Calculated properties

Formula & System & Theory & Remark & O IAO charge (ground state) [e] \\
\hline
SiO$_{2}$/Si(110) & O atom (bonded to 2 Si at 1.64 to 1.65 Å with an angle of 128°; 3.3 Å from the defect's centre; 0.9 Å into the amorphous SiO2 from the interface) at a Si dangling bond (backed by three Si, a centre of the Pb family) (charge +1; 1.1 Å into the Si from the interface) in a stack & hybrid DFT (HSE06) & one small model of the interface & -0.89 \\
Al-doped HfO2/SiO2 on Si(001) & O atom (bonded to 1 Si at 1.63 Å, 1 Al at 1.82 Å and 1 Hf at 2.23 Å; 0.2 Å into the amorphous HfO2 from the SiO2/HfO2 interface nearest the channel's lower face) in a stack & hybrid DFT (HSE06) & one small model of the interface & -0.91 \\
a-HfO$_{2}$ on a-Al$_{2}$O$_{3}$ & O atom (bonded to 2 Al at 1.74 to 2.12 Å and 1 Hf at 1.99 Å; 0.5 Å into the amorphous Al2O3 from the interface) in a stack & hybrid DFT (HSE06) & one small model of the interface & -0.81 \\
a-HfO$_{2}$ on a-InGa$_{3}$Zn$_{2}$O$_{8}$ & O atom (bonded to 1 Ga at 1.84 Å, 2 Zn at 2.00 to 2.05 Å and 1 In at 2.16 Å; 3.6 Å into the amorphous InGa3Zn2O8 from the interface) in a stack & hybrid DFT (HSE06) & one small model of the interface & -1.03 \\
a-ZrO$_{2}$ on a-SiO$_{2}$ & O atom (bonded to 3 Zr at 2.08 to 2.11 Å; 4.3 Å into the amorphous ZrO2 from the interface) in a stack & hybrid DFT (HSE06) & one small model of the interface & -0.79 \\
Si$_{4}$O$_{5}$N$_{2}$/Si(001) & O atom (bonded to 2 Si at 1.63 to 1.64 Å with an angle of 139°; 2.6 Å from the defect's centre; 1.4 Å into the amorphous Si4O5N2 from the interface) at an O vacancy (charge 0; 1.3 Å into the amorphous Si4O5N2 from the interface) in a stack & hybrid DFT (HSE06) & one small model of the interface & -0.90 \\
HfO2/SiO2 on Si0.75Ge0.25(001) strained to Si & O atom (bonded to 2 Si at 1.61 to 1.64 Å with an angle of 139°; 3.5 Å from the defect's centre; 0.8 Å into the amorphous SiO2 from the Si0.75Ge0.25/SiO2 interface at the channel's lower face) at a Si dangling bond (backed by two Ge and one Si) (charge 0; spin moment 1 μB; 0.6 Å into the Si0.75Ge0.25 from the Si0.75Ge0.25/SiO2 interface at the channel's lower face) in a stack & hybrid DFT (HSE06) & one small model of the interface; the alloy is an ordered stand-in & -0.90 \\
HfO$_{2}$ (monoclinic, (001) orientation) on SiO$_{2}$ (amorphous) & O atom (bonded to 1 Si at 1.64 Å and 2 Hf at 2.15 to 2.23 Å; 2.2 Å from the defect's centre; 0.1 Å into the amorphous SiO2 from the interface) at an O vacancy with added 2 H (charge 0; 0.3 Å into the amorphous SiO2 from the interface) in a stack & hybrid DFT (HSE06) & one small model of the interface; atoms move off their sites & -0.86 \\